{"compound": "unsupported (101) nanosheet comprising 5 cationic layers of t-Hf₀.₅Zr₀.₅O₂ (P42/nmc)", "system": "3.6 x 3.6 x 5.2 Å reference cell for hkl, interleaved Hf and Zr planes, top and bottom surfaces each with 2 H₂O adsorbed per 45 Å² cell", "method": "r2SCAN+rVV10", "remark": "not checked against measurements; it may have no barrier to the lower form; sensitive to the arrangement of H; only metastable", "percentage change from bulk in the separation of cation layers 1 and 2 (labelled from the surface whose vacuum level is higher) [%]": 0.2, "percentage change from bulk in the separation of cation layers 2 and 3 (labelled from the surface whose vacuum level is higher) [%]": 0.4, "percentage change from bulk in the separation of cation layers 3 and 4 (labelled from the surface whose vacuum level is higher) [%]": 0.8, "percentage change from bulk in the separation of cation layers 4 and 5 (labelled from the surface whose vacuum level is higher) [%]": 2.8}
{"compound": "substrate-free film of 5 cation planes cut parallel to (100) from a halite-type GaN crystal (Fm-3m)", "system": "clean surface", "method": "r2SCAN+rVV10", "remark": "this method missed its lab check", "percent change in the distance between cation planes 1 and 2 with respect to the bulk (counting inward from each surface and averaging the two) [%]": -2.6, "percent change in the distance between cation planes 2 and 3 with respect to the bulk (counting inward from each surface and averaging the two) [%]": 0.4}